DFT results

Formula  Symmetry  System  Method  Remark  Result
Ti3Co2Al3  P-62m  neutral point defect Ti_Co, calculated in a cell of 24 atoms  DFT (r2SCAN)  -  mean outward shift of the defect site's first shell of neighbours 0.064 Å; largest shift of a host atom 0.085 Å
Pd3NiZn2  Cmmm  (010) facet, 19.0 Å slab  hybrid DFT (HSE06)  doubtful  work function 4.41 eV
PtNi8  I4/mmm  (100) facet, 11.2 Å slab  hybrid DFT (HSE06)  doubtful: the cells may be in different spin or electronic states, so their differences needn't come from the stated change  density of states within about 0.2 eV of the Fermi level 0.256 states/eV per atom; spin polarisation near the Fermi level -21.92 %; largest spin moment on one atom 1.078 μB
NpAu2Si2  I4/mmm  neutral point defect Va_Si, calculated in a cell of 25 atoms  DFT (r2SCAN)  -  density of states within about 0.4 eV of the Fermi level 0.423 states/eV per atom; spin polarisation near the Fermi level 29.96 %; net spin moment of the cell 19.62 μB; largest spin moment on one atom 3.812 μB
SrTcO3  Imma  neutral point defect Va_O (4-fold site), calculated in a cell of 30 atoms  DFT (r2SCAN)  -  mean outward shift of the defect site's first shell of neighbours -0.329 Å; largest shift of a host atom 0.331 Å
ordered Mg0.4Cd0.2Zn0.4Se  I-4m2  (100) facet, 6.2 Å slab  hybrid DFT (HSE06)  -  mean distance to the nearest neighbour 2.486 Å; distance between the film's outermost nuclei 4.529 Å; shortest distance between two atoms 2.421 Å
BaAg2Sn2  I4/mmm  -  r²SCAN+SOC  -  formation energy -0.44 eV/atom
IrPt2  -  (10-10) slab, ~12 Å thick ({211} of the parent cubic lattice), outermost Pt replaced by Ag  hybrid DFT (HSE06)  -  computed band gap 0.00 eV
Ga2NAs  R3m  neutral point defect Va_Ga (4-fold site), supercell size: 28 atoms, reference: pure elements  DFT (LDA)  doubtful: it includes the strain energy of another functional's geometry  formation energy 0.93 eV
Ti3Se  I-4  (100) facet, 10.1 Å slab  DFT (r2SCAN)  -  surface energy 1.84 J/m2
ordered Hf0.75Zr0.25S1.75Te0.25  P3m1  -  r²SCAN+D3(BJ)  doubtful  density of states within about 0.4 eV of the Fermi level 0.162 states/eV per atom
SnGeTe2  -  sheet  hybrid DFT (HSE06)  -  computed widest gap near the Fermi level 1.273 eV; computed gap between filled and empty levels 1.273 eV
Sc2Ga3AlN6  C2/m  (100) facet, 4.5 Å slab  hybrid DFT (HSE06)  -  computed smallest direct gap 0.960 eV
Sr3YZn4  P4/mmm  neutral point defect Va_Zn (5-fold site), calculated in a cell of 32 atoms  r²SCAN+SOC  -  density of states within about 0.4 eV of the Fermi level 0.701 states/eV per atom
Mo2Ge3  C2/m  neutral Ge interstitial, 30-atom cell  hybrid DFT (HSE06)  -  density of states within about 0.4 eV of the Fermi level 0.371 states/eV per atom
CaPtGe  P31m  point defect Si_Ge, substitution level 1/9  hybrid DFT (HSE06)  -  substitution energy 0.03 eV